According to r2SCAN meta-GGA, Bi1 Ca2 O6 Ta1 (space group Pmm2) (remark: without LO-TO splitting) has a highest zone-center phonon frequency of 808 cm⁻¹.